First-principles data

According to GGA-PBE, TlCu2La2 (Cmmm) has an average volume per atom of 25.1 Å³ per atom.
At the r²SCAN level, Cd2Na3Cl7 (R-3m) shows an electronic contribution to the dielectric constant from r2SCAN of 2.75.
At the an optimally tuned hybrid with spin-orbit coupling level, Ba2HfGeO6 (Fm-3m) shows a calculated electronic band gap of 6.53 eV.
At the GGA-PBE level, Sn2Au7Rb4 (R-3m) shows a crystallographic density Dx of 7.88 g/cm³, an energy above the convex hull of competing phases of -62 meV atom⁻¹, an atomization energy per atom of 2.72 eV/atom and a N(EF) of 0.29 per eV per atom.
At the r²SCAN level, VCoLiO4 (Imma) shows a largest atomic magnetic moment of 2.52 μB, a net magnetization of 0.00 T and an energy by which FM order is favored over the best competing order of -170 meV per magnetic atom.
According to r²SCAN, Ti3MnN4 (P4/mmm) has a largest atomic magnetic moment of 3.43 μB, a net magnetization of 0.00 T, a Fermi-level spin polarization magnitude of 0.0 % and an energy by which FM order is favored over the best competing order of -117 meV per magnetic atom.
At the rev-vdW-DF2 level, Te8IBr (P1) shows an average volume per atom of 36.3 Å³ per atom.
At the r²SCAN level, Ba3Bi2TeO9 (P-3c1) shows a magnetic moment per atom of 0.00 μB per atom.